According to DFT (LDA), Cr3Te (Fm-3m) has a net spin moment of 0.21 Bohr magnetons per atom. According to DFT-PBE, Pd5Ni (P-3m1) has a net spin moment of 0.39 Bohr magnetons per atom. At the DFT-PBE level, the (100) surface of FeCo4 (C2/m) (3.6 Å film) shows a net spin moment of 1.94 Bohr magnetons per atom. According to DFT-PBEsol, the Bh PtCo (11-20) surface (P-6m2, no. 187) (8.0 Å slab) has a net spin moment of 1.17 Bohr magnetons per atom. According to DFT-PBE, the (001) facet of FeSb₂ (iron diantimonide) (Pnnm, no. 58) (6.6 Å slab) has a net spin moment of 0.47 Bohr magnetons per atom. At the DFT-PBEsol level, the MnRbSb (100) surface (P4/nmm, no. 129) (4.6 Å slab) (remark: not the ground state) shows a net spin moment of 1.32 Bohr magnetons per atom. At the DFT (r2SCAN) level, BaMnGe (P4/nmm) (remark: doubtful: this method may have relaxed the cell to another structure than the given one) shows a net spin moment of 0.82 Bohr magnetons per atom. At the DFT-PBEsol level, the MnYSi (100) surface (P4/nmm, no. 129) (3.9 Å slab) shows a net spin moment of 0.59 Bohr magnetons per atom. In experiments on CoFe (Pm-3m), the saturation moment per atom is 2.42 μB (ordered alloy). According to DFT-PBE, CsCl-type CoFe has a net spin moment of 2.26 Bohr magnetons per atom. At the DFT-PBEsol level, the (001) surface of CoCu5 (P2/m) (6.2 Å film) shows a net spin moment of 0.23 Bohr magnetons per atom. According to DFT (LDA), L12 GaFe₃ has a net spin moment of 1.61 Bohr magnetons per atom. According to r2SCAN+rVV10, a (110)-oriented slab of PtMnSb (thickness: approx. 11 Å) has a net spin moment of 1.40 Bohr magnetons per atom. At the DFT (LDA) level, a 2D slab of CoI₂ (cobalt(II) iodide) (P-3m1, no. 164) (thickness 1 layer) shows a net spin moment of 0.35 Bohr magnetons per atom. According to PBE+D3(BJ), a 2D slab of TiPS₃ (R-3, no. 148) (thickness 1 layer) (remark: doubtful) has a net spin moment of 0.14 Bohr magnetons per atom. According to DFT-PBEsol, GaZnMn₆N₂ (Fm-3m, no. 225) has a net spin moment of 0.71 Bohr magnetons per atom. According to DFT-PBE, CsCrAs2Te7 (C2) (remark: doubtful: the run may have ended in a false, metastable or unconverged electronic or spin state) has a net spin moment of 0.00 Bohr magnetons per atom.